DFT results

Li₁₀Ca₂O₇ (space group #164) | r²SCAN | density: 2.47 g/cm³ | cohesive energy: 4.33 eV/atom
LiLa₃Mg₂Ag₃As₆ (space group #157) | GGA-PBEsol | density: 6.05 g/cm³ | energy above competing phases: 18 meV/atom | states at Fermi level: 0.29 per eV per atom
La₂WO₆ (space group #142) | r²SCAN | density: 6.84 g/cm³ | energy above competing phases: 17 meV/atom | cohesive energy: 6.91 eV/atom
Ta₂Nb₂C₃As₂ (space group #166) | r²SCAN | density: 9.92 g/cm³ | cohesive energy: 6.89 eV/atom | states at Fermi level: 0.279 per eV per atom
V₂O₃ (vanadium trioxide) (space group #13) | r²SCAN | density: 4.92 g/cm³ | energy above competing phases: 79 meV/atom | cohesive energy: 6.15 eV/atom; vs experimental value: V2O3 (R-3c): density 4.87 g/cm³ (293 K), cohesive energy 6.21 eV per atom (heats of formation)
Si37C35 (space group P3m1) | r2SCANh | density: 3.20 g/cm³ | energy above competing phases: 58 meV/atom
NiMn₃O₈·4H₂O (space group #2) | r2SCAN+rVV10 | density: 3.09 g/cm³ | energy above competing phases: 69 meV/atom | cohesive energy: 4.21 eV/atom
ScNb₄Ge₃ (space group #140) | r²SCAN | density: 7.78 g/cm³ | energy above competing phases: 117 meV/atom | cohesive energy: 5.70 eV/atom | states at Fermi level: 0.58 per eV per atom
Zr₅Cu₁₆Zn₃ (space group #215) | r²SCAN | density: 8.24 g/cm³ | energy above competing phases: 60 meV/atom | cohesive energy: 4.10 eV/atom | states at Fermi level: 0.53 per eV per atom
Li5Nb8O16 (space group P-3m1) | GGA-PBEsol | density: 5.53 g/cm³ | energy above competing phases: 61 meV/atom | states at Fermi level: 0.28 per eV per atom
In31CmO48 (space group R-3) | r²SCAN | density: 7.18 g/cm³ | energy above competing phases: 10 meV/atom | cohesive energy: 4.57 eV/atom
Ti₅Tc₄Co₂ (space group #63) | r²SCAN | density: 7.97 g/cm³ | energy above competing phases: 24 meV/atom | cohesive energy: 5.74 eV/atom | states at Fermi level: 0.49 per eV per atom
BaCu2O2 (space group I41/amd) | r²SCAN | density: 5.98 g/cm³ | energy above competing phases: -4 meV/atom | cohesive energy: 4.60 eV/atom
Cr3C2 (space group Fddd) | r²SCAN | density: 6.10 g/cm³ | energy above competing phases: 69 meV/atom | cohesive energy: 5.07 eV/atom | states at Fermi level: 0.45 per eV per atom; vs experimental value: Cr3C2 (orthorhombic, Pnma): density 6.66 g/cm³ (theoretical density), cohesive energy 5.67 eV per atom (atomization energy from thermochemical data at 298 K)
TiSi₆(BH₄)₄F₂₄ (space group #146) | r2SCAN+rVV10 | density: 1.86 g/cm³ | energy above competing phases: 39 meV/atom | cohesive energy: 4.32 eV/atom
Ag₃CdAl₂ (space group #187) | r²SCAN | density: 7.90 g/cm³ | cohesive energy: 2.85 eV/atom | states at Fermi level: 0.225 per eV per atom
Lu5Ge3 (space group I4/mcm) | r²SCAN | density: 10.07 g/cm³ | energy above competing phases: 108 meV/atom | cohesive energy: 4.92 eV/atom | states at Fermi level: 0.59 per eV per atom
Pd₅Au₄Sn (space group #83) | r²SCAN | density: 14.53 g/cm³ | energy above competing phases: 12 meV/atom | cohesive energy: 3.98 eV/atom | states at Fermi level: 0.26 per eV per atom
SrNi₂AlSi (space group #129) | r²SCAN | density: 4.74 g/cm³ | energy above competing phases: 34 meV/atom | cohesive energy: 4.44 eV/atom | states at Fermi level: 0.51 per eV per atom
CdAl₂S₄ (cadmium aluminum sulfide) (space group #121) | r2SCAN+rVV10 | density: 3.17 g/cm³ | energy above competing phases: 25 meV/atom | cohesive energy: 4.14 eV/atom; vs experimental value: CdAl2S4 (thiogallate, I-4): density 3.06 g/cm³
NdYZn2As2O2 (space group R3m) | r²SCAN | density: 6.26 g/cm³ | energy above competing phases: 15 meV/atom
Ruddlesden-Popper Sr₃Fe₂O₇ | r2SCAN+U | density: 5.41 g/cm³ | states at Fermi level: 0.092 per eV per atom
Sc₃AsTe₂ (space group #12) | r²SCAN | density: 5.40 g/cm³ | energy above competing phases: 41 meV/atom | cohesive energy: 4.69 eV/atom | states at Fermi level: 0.58 per eV per atom
NdAlO3 (space group Imma) | r²SCAN | density: 6.86 g/cm³ | energy above competing phases: -74 meV/atom; vs experimental value: NdAlO3 (perovskite, R-3c): density 6.89 g/cm³ (from unit-cell volume)
monoclinic gadolinium(III) oxide (space group #12) | r2SCAN+rVV10 | density: 8.41 g/cm³ | energy above competing phases: 8 meV/atom | cohesive energy: 7.18 eV/atom; vs experimental value: density 8.298 g/cm³ (monoclinic)
Cs₂CuSc₃Se₆ (space group #150) | r2SCAN+rVV10 | density: 4.53 g/cm³ | energy above competing phases: 55 meV/atom | cohesive energy: 4.52 eV/atom
Hf5Ge3 (space group P63/mcm) | r²SCAN | density: 12.15 g/cm³ | energy above competing phases: 8 meV/atom | cohesive energy: 6.17 eV/atom | states at Fermi level: 0.37 per eV per atom
Sr₇Sc₁₆TeSe₃₂ (space group #2) | HSEsol | density: 4.47 g/cm³ | energy above competing phases: 55 meV/atom
Ga₄As₂S₃ (space group #36) | r2SCAN+rVV10 | density: 4.31 g/cm³ | energy above competing phases: 22 meV/atom | cohesive energy: 3.68 eV/atom
Mg3Co3(AsO4)4 (space group P21/c) | r2SCAN+U | density: 4.24 g/cm³ | energy above competing phases: 38 meV/atom
Ir₂Be (space group #164) | r2SCAN+rVV10 | density: 17.53 g/cm³ | energy above competing phases: 234 meV/atom | cohesive energy: 6.50 eV/atom | states at Fermi level: 0.60 per eV per atom
MgBeC (space group #129) | r²SCAN | density: 2.77 g/cm³ | energy above competing phases: 177 meV/atom | cohesive energy: 4.33 eV/atom